The etch step *Ti + *F → TiF(g) (the Ti is an adatom, and takes F from the terrace) on Ti(0001) with a terrace F coverage of 0.8 nm⁻² (A = 1.19 nm² per surface cell) was studied in r2SCAN+rVV10 (remark: not checked against measurements; r2SCAN+rVV10's magnetism here may be an artefact), where its reaction energy to the adsorbed products, before desorption equals 0.32 eV.
Within rev-vdW-DF2, the reaction HCOO* → HCO* + O* on Ru(10-15) (remark: not checked against measurements) is found to have a reaction energy for separately adsorbed reactants and products of -0.19 eV.
the dissociation of adsorbed CH2CHCHCH2O into adsorbed CH2CHCHCH2 and O on Ir(211) was studied in rev-vdW-DF2 (remark: not checked against measurements), where its reaction energy for separately adsorbed reactants and products equals -0.80 eV.
Al(CH3) + H → Al + CH4 (all species adsorbed on Al-terminated Al3Ta(110)) was studied in rev-vdW-DF2 (remark: this method puts whole depositions too far uphill), where its reaction energy for separately adsorbed reactants and products equals -0.59 eV.
The etch step *WI + *I → WI2(g) (the W is an adatom, and takes I from the terrace) on W(110) with 3.5 I per nm² on its terrace (1.13 nm² cell) was studied in r2SCAN+rVV10 (remark: not checked against measurements; another form of the site takes a further ligand with no barrier), where its reaction energy to the adsorbed products, before desorption equals 0.02 eV and its reaction energy to the adsorbed product in its lowest form found equals -0.17 eV.
the dissociation of adsorbed CH3C(CH3)NC(CH3)(O)O into adsorbed CH3C(CH3)NC(CH3)O and O on Cu(111) was studied in RPBE//rev-vdW-DF2 (remark: not checked against measurements), where its reaction energy for separately adsorbed reactants and products equals 0.17 eV.
SiClN(CH3)2* dissociation to N(CH3)2* + SiCl* on Si-terminated MoSi2(112) (tetragonal phase) was studied in rev-vdW-DF2 (remark: not checked against measurements; the surface itself rearranges), where its reaction energy for separately adsorbed reactants and products equals 0.06 eV.
the dissociation of adsorbed CH2CO into adsorbed CH2C and O on Mo(321) was studied in optB88-vdW//rev-vdW-DF2 (remark: not checked against measurements), where its reaction energy for separately adsorbed reactants and products equals -1.63 eV.